Calculated properties

With PBEsol, we obtain for Mn2Fe3 (Fmmm, orthorhombic) a distance from manganese to the furthest atom in its first coordination sphere of 2.425 Å.

Calculations on MnFe2Ni3 (Pmma) (+1.5% uniaxial strain along [001]) with PBE yield a distance from manganese to the furthest atom in its first coordination sphere of 2.545 Å and a ⟨ε_⊥⟩ of -0.581 %.

Calculations on Mn3Fe3Ga2 (Amm2, orthorhombic) with PBEsol yield a distance from manganese to the furthest atom in its first coordination sphere of 2.663 Å.

Calculations on MnCoF4 (Cmm2, orthorhombic) (-1.6% uniaxial strain along [010]) with PBE yield a distance from manganese to the furthest atom in its first coordination sphere of 2.171 Å and a ⟨ε_⊥⟩ of 0.328 %.

Calculations on MnFeNi6 (Cmmm, orthorhombic) (-1.5% biaxial strain in the (001) plane) with PBEsol yield a distance from manganese to the furthest atom in its first coordination sphere of 2.492 Å and an ε_zz (z normal to the (001) plane) of 1.660 %.

With PBEsol, we obtain for MnFe2Ni5 (C222) (+2% biaxial strain in the (001) plane) a distance from manganese to the furthest atom in its first coordination sphere of 2.573 Å and an ε_zz (z normal to the (001) plane) of -1.186 %.

With PBE, we obtain for MnPtNi2 (Pmmm) (+1% uniaxial strain along [001]) a distance from manganese to the furthest atom in its first coordination sphere of 2.696 Å and a ⟨ε_⊥⟩ of -0.337 %.

With PBEsol, we obtain for manganese silicon nitride (Pna2_1, orthorhombic) (+1.2% biaxial strain in the (001) plane) a distance from manganese to the furthest atom in its first coordination sphere of 2.090 Å and an ε_zz (z normal to the (001) plane) of -0.923 %.

Calculations on MnFe3Ni4 (P2/m, monoclinic) (-0.75% biaxial strain in the (001) plane) with PBEsol yield a distance from manganese to the furthest atom in its first coordination sphere of 2.486 Å and an ε_zz (z normal to the (001) plane) of 0.293 %.

With PBEsol, we obtain for MnFeNi2 (Imm2, orthorhombic) (+1.5% biaxial strain in the (001) plane) a distance from manganese to the furthest atom in its first coordination sphere of 2.503 Å and an ε_zz (z normal to the (001) plane) of -1.609 %.

With PBE, we obtain for CaMnTe2 (C2/m, monoclinic) (-1.5% uniaxial strain along [010]) a distance from manganese to the furthest atom in its first coordination sphere of 2.979 Å and a ⟨ε_⊥⟩ of 0.417 %.

With rev-vdW-DF2, we obtain for MnHfO2Br2 (Pmm2, orthorhombic) (+1.2% uniaxial strain along [010]) a distance from manganese to the furthest atom in its first coordination sphere of 2.510 Å and a ⟨ε_⊥⟩ of -0.349 %.